1. *CH3CH2O → *CH3CHO + *H over Cu(111): optB88-vdW//rev-vdW-DF2 (remark: the same calculation in rev-vdW-DF2 missed its lab check) activation barrier from the adsorbed reactant 1.22 eV
2. gas-phase dissociation AlMe2(acac)⁺ → AlMe2 + acac⁺ (rearranged), acac: acetylacetonato: ωB97M-V//ωB97X-D3(BJ) (remark: not checked against measurements) dissociation energy at 0 K 6.22 eV
3. the gas-phase ion-pair formation e⁻ + CuS → Cu⁺ + S⁻ + e⁻: PBE0-D3(BJ)//ωB97X-D3(BJ) (remark: not checked against measurements) thermochemical threshold energy at 0 K 8.80 eV
4. interstitial B at the Σ5 (210)[001] symmetric tilt grain boundary in L12 Al3Sc, 2.68 solute atoms per nm²: r²SCAN + Landauer transport (remark: this method missed its lab check on pure metals' clean boundaries; the solute changed the boundary's structure; may not be converged) specific resistance added to the clean boundary's 0.44 fΩ m², specific resistance 1.97 fΩ m², mean electron reflection probability 53.2 %, Landauer conductance per area 0.2696 ×10¹⁵ S/m²
5. alpha-cristobalite SiO2 (101) surface carrying 4.9 × 10¹⁴ single silanols/cm², band of the rock of CH2 bonded to C and Si (the lower in wavenumber of 2 such; one mode per cell) at the reacting site after the step O-H* + Si(nPr)(OMe)3 → O-Si(nPr)(OMe)2* + MeOH, 1.6 nm² cell: rev-vdW-DF2 (remark: such values missed their lab check in r2SCAN+rVV10; the product may have lower forms) harmonic wavenumber 693 cm-1
6. the gas-phase dissociation SiF3(SH)⁺ → SiF2(SH)⁺ + F: ωB97M-V//ωB97X-D3(BJ) (remark: not checked against measurements) dissociation energy at 0 K 4.03 eV
7. gaseous RuH(CO)2, name: dicarbonylhydridoruthenium: PBE0-D3(BJ)//ωB97X-D3(BJ) (remark: not checked against measurements) vertical ionization energy 8.23 eV, adiabatic ionization energy 7.43 eV, vertical electron affinity 1.10 eV, adiabatic electron affinity 1.67 eV, anion vertical detachment energy 2.09 eV
8. Ga occupying a single Si vacancy 0.6 Å below the δ-Ni2Si(100) surface with Ni termination, axes b < a < c: RPBE on rescaled rev-vdW-DF2 geometries (remark: the same calculation in rev-vdW-DF2 missed its lab check on pure metals; the clean slab may be magnetic) substitution energy (Ga taken from gaseous GaH3 minus 3/2 H2, Si returned to solid Si) -0.69 eV
9. low-density amorphous InGaZnO4 (5.53 g/cm³), Zn atom (with a share of the trapped electrons; neighbours O at 1.96, 2.06 and 2.12 Å; nearest metal Ga at 2.55 Å; 1.65 Å from the defect) at an O vacancy (charge 0; the missing O was bonded to 2 In, 1 Ga and 1 Zn; nearest metals Ga at 1.4 Å, Zn at 1.6 Å, In at 2.5 Å, In at 2.9 Å and Ga at 3.1 Å): HSE06 ΔSCF on r²SCAN geometries (remark: not checked against measurements; a learned potential made the glass) core-level Zn 2p binding-energy shift (relative to its element's mean in the defect-free film) -0.01 eV
10. zirconium monoarsenide (Fm-3m), r2SCAN structure: HSE06 + Boltzmann transport with a constant relaxation time (remark: the same calculation in r2SCAN missed its lab check on Hall coefficients for a constant mean free path; the lattice has imaginary phonons at 295 K in one or more functionals) ordinary weak-field Hall coefficient at 295 K (negative if electron-like) -1.91 ×10⁻¹⁰ m³/C
11. 4H-polytype SiC(0001) otherwise covered by H, reaction GeH4(g) → GeH3* + H* (dissociative adsorption) at two neighbouring top atoms (bare Si and bare Si), 0.98 nm² cell: HSE06-D3(BJ)//r²SCAN+rVV10 (remark: not checked against measurements; its electronic state is in doubt; other bonds change too) reaction energy (from the separated reactants to the product) -2.16 eV
12. *CH3C(CH3)N → *CH3C(CH2)N + *H over Mo(111): harmonic transition-state theory on rev-vdW-DF2 (remark: this method missed its lab check on barriers) log10 of the forward rate constant in s⁻¹ (200 °C) 9.3, log10 of the forward rate constant in s⁻¹ (300 °C) 9.9, log10 of the forward rate constant in s⁻¹ (400 °C) 10.4, log10 of the backward rate constant in s⁻¹ (300 °C, per site at unit coverages) 4.5
13. anatase TiO2 with 1 Zn for Ti and 2 F for O in 8 formula units, lowest arrangement found, stress-free, space group P-42m, the ideal anatase cell's axes a ≤ b: DFT (LDA) (remark: the same calculation in r2SCAN+rVV10 missed its lab check) soft-mode frequency along a 67 cm-1, soft-mode frequency along b 67 cm-1, soft-mode frequency along c 309 cm-1, soft-mode share of the ionic permittivity along a 0.10, soft-mode share of the ionic permittivity along b 0.10, soft-mode share of the ionic permittivity along c 0.28
14. gaseous TaF4Cl, name: chlorotetrafluorotantalum: binary-encounter-Bethe (BEB) theory on Hartree-Fock orbitals with an ωB97M-V threshold (remark: not checked against measurements; Hartree-Fock's electronic state may differ from DFT's) total electron-impact ionization cross section at 200 eV 8.42 Å², total electron-impact ionization cross section at 500 eV 5.50 Å², total electron-impact ionization cross section at 1000 eV 3.49 Å²
15. encounter complex in the gas-phase protolytic reaction of BBr3 with N2H4 yielding BBr2NHNH2 and HBr, singlet: r²SCAN-D4//ωB97X-D3(BJ) (remark: not checked against measurements) enthalpy at 298 K relative to the separated reactants -138.5 kJ/mol
16. wurtzite AlN with Gd on 4.17% of the cation sites, stress-free, one quasi-random Al46Gd2N48 cell, uniform polarization reversal through the layered hexagonal structure: DFT (LDA) spontaneous polarization (half the charge switched along c) 132.6 μC/cm²
17. clean Ag(111), ordered monolayer of the thiol C11H24S (R-SH → RS* + ½ H2, R = undecyl): r²SCAN+rVV10 on rev-vdW-DF2 geometries (remark: this kind of calculation missed its lab check; without the metal adatoms that real thiolates bind) packing density with the lowest energy per molecule (out of 3.97, 4.63 and 5.56) 3.97 molecules/nm²
18. the aqueous cleavage of the Si-C bond of Si(CH3)2(OH)-CH3 (a cluster model of a low-k organosilicate) by HF2⁻, 3 further explicit waters, etchant at 1 mol/L, direct path with no adduct: ωB97M-V/SMD//B3LYP-D4 (remark: this method missed its lab check) electronic energy of the reactant complex relative to the separated reactants -33.9 kJ/mol, electronic energy of the transition state relative to the separated reactants (Si-F forms, Si-C breaks and H transfer) 106.3 kJ/mol, electronic energy of the product complex relative to the separated reactants -139.0 kJ/mol
19. amorphous In-Ga-Zn-O (In:Ga:Zn = 5:1:3), O atom (neighbours Ga at 1.85 Å (which has 4 O), Zn at 1.97 Å (4 O), In at 2.24 Å (6 O), Zn at 2.47 Å (4 O)), defect-free, quenched sample 2: r²SCAN ΔSCF (remark: not checked against measurements; a learned potential made the glass) core-level O 1s binding-energy shift (relative to its element's mean in the defect-free film) 0.45 eV
20. clean Ru(0001), reaction Ru(EtCp)2 → C14H17Ru* + H* (by C-H scission; Ru(EtCp)2 = bis(ethylcyclopentadienyl)ruthenium) at a full inhibitor layer of 1,2-ethanedithiol (bound by ethanedithiol → C2H5S2* + ½ H2; 3.2 per nm²), less one molecule per cell,, 1.57 nm² cell: rev-vdW-DF2//r²SCAN+rVV10 (remark: not checked against measurements) transition-state energy (relative to the separated reactants) -0.37 eV, activation barrier (from the adsorbed state) 0.70 eV, shift of the transition-state energy by the inhibitor (inhibited less uninhibited surface, each at its best site) 1.47 eV, reaction energy (from the separated reactants to the adsorbed products) -1.11 eV
21. the reaction Ti(N(CH3)2)(NH2)(Cp)* → Ti(HN(CH3)2)Cp(NH)* on N/Ti-terminated TiN(100): rev-vdW-DF2 (remark: this method missed its lab check; further bonds break past the saddle) activation barrier from the adsorbed reactant 1.76 eV
22. glassy Si4O5N2, reaction Si-O + NH3 → Si-NH2 + H-O of one molecule with one Si-O bond, at the bond with the lowest transition state found: PBE0-D3(BJ) on r²SCAN+rVV10 geometries (remark: barely checked against measurements; a learned potential made the glass; probably about 0.2 eV too low, to judge by coupled cluster on molecules) activation barrier (from the molecule's lowest state beside the bond) 0.62 eV
23. gaseous WS2, name: tungsten disulfide: ωB97M-V//ωB97X-D3(BJ) (remark: a ground state's spin is unsure) ground-state spin multiplicity 3
24. Al solute atom at a CSL interface of Cu(111) and Ti(0001), one solute atom per 0.66 nm², matched at 4:3 surface cells, rotated by 30°, Ti strained by -0.6% and -0.6%: DFT-PBEsol (remark: the same calculation in r2SCAN missed its lab check; an idealized interface, with no sites tried inside the Ti; the conductor would break within itself first) Rice-Wang change in the work of separation per solute atom (negative if embrittling) (solute on the Ti fracture surface) 0.75 eV
25. gas-phase reaction SiH2Cl2 + NH3 → SiH2Cl(NH2) + HCl: PBE0-D3(BJ) magnitude of the transition state's imaginary frequency 187 cm-1, N-H distance in the transition state (breaking bond) 1.180 Å, Si-Cl distance in the transition state (breaking bond) 3.027 Å, Cl-H distance in the transition state (forming bond) 1.661 Å, Si-N distance in the transition state (forming bond) 1.813 Å
26. fluorinated w-ZnO(10-10) (11.9 F/nm²), reaction Zn* + NMe3(g) → Zn(NMe3)* at a top Zn atom (originally bonded to 4 F and 1 O), 1.34 nm² cell: r²SCAN+rVV10 (remark: not checked against measurements; a state may be metastable; the surface is metastable, as it has a lower form) reaction energy of the ligand's uptake -1.26 eV
27. tantalum- and nitrogen-doped TiO2 of the α-PbO2 type (2 Ta in place of titanium and 2 N in place of oxygen in 8 formula units), lowest arrangement found, stress-free, space group P-1: r²SCAN+rVV10 (remark: not checked against measurements; the α-PbO2-type cell's phonons weren't tested) mean bond length of Ti 1.956 Å, effective coordination number of Ti 5.6, mean bond length of Ta 1.992 Å, effective coordination number of Ta 5.7
28. ZrO2 (polar orthorhombic, No. 29) doped with In and Nb on 12.5% and 12.5% of the cation sites respectively, stress-free, one quasi-random Zr24In4Nb4O64 cell, uniform polarization reversal with oxygen crossing the cation planes, through Pbcm: DFT (LDA) (remark: not checked against measurements) switching barrier 118.8 meV per formula unit, energy of the reversed state relative to the start, with the dopants left in place 2.1 meV per formula unit, spontaneous polarization (half the charge switched along c) 66.5 μC/cm²
29. TiGeSb (P4/nmm), r2SCAN structure: HSE06 + Boltzmann transport with a constant mean free path (remark: not checked against measurements) transverse orbital magnetoresistance Δρ/ρ (averaged over three axes, with field times mean free path at 100 T nm) 1.0 %, transverse orbital magnetoresistance Δρ/ρ (averaged over three axes, with field times mean free path at 1000 T nm) 38 %, longitudinal orbital magnetoresistance Δρ/ρ (averaged over three axes, with field times mean free path at 100 T nm) 0.48 %, longitudinal orbital magnetoresistance Δρ/ρ (averaged over three axes, with field times mean free path at 1000 T nm) 14 %
30. aluminium nitride, Sb_i, in the lowest form on its migration path: DFT-HSE06 (remark: depends on the cell's size; a rival form or path lies close; not checked against measurements) lowest principal value of the elastic dipole (positive if it expands the crystal) (charge -1, Fermi level at the valence band top) 31.5 eV, middle principal value of the elastic dipole (positive if it expands the crystal) (charge -1, Fermi level at the valence band top) 38.5 eV, highest principal value of the elastic dipole (positive if it expands the crystal) (charge -1, Fermi level at the valence band top) 45.9 eV
31. Hf0.5Zr0.5O2 in the tetragonal P42/nmc structure with Er replacing 6.25% of the cations, charge-balanced by vacancies on 1.56% of the O sites, clamped to the polar phase's (001) plane at +2% biaxial strain, in its own lowest orientation, one quasi-random Hf15Zr15Er2O63 cell: r²SCAN+rVV10 (remark: the tetragonal cell is distorted, and is tetragonal only on average) density 7.945 g/cm³, effective polar phonon frequency 343 cm-1
32. single W-for-N substitution at an inner site of unsupported monolayer WSi2N4: rev-vdW-DF2 most stable charge with Fermi level in mid gap 0.00 e